Crystal, Symmetry, Case, Theory, Remark, Result
MgZn4SSe4, #119, [001] axis strained uniaxially by +1%, LDA, -, computed band gap 1.7 eV
Mn2Fe2HfZrSi4, #21, -, SevenNet-0 (machine-learned potential), doubtful: it relaxed to a cell whose proportions differ from the given one's by over 8%, lowest optical phonon at the zone centre (negative if imaginary) 63.79 cm⁻¹
NaAlH4, #63, -, r²SCAN, -, mean electronic relative permittivity 2.676; long-wavelength refractive index (mean over directions) 1.636
Ca3NbSn2O9, #164, -, r²SCAN, -, lowest optical phonon at the zone centre (negative if imaginary) -198.9 cm⁻¹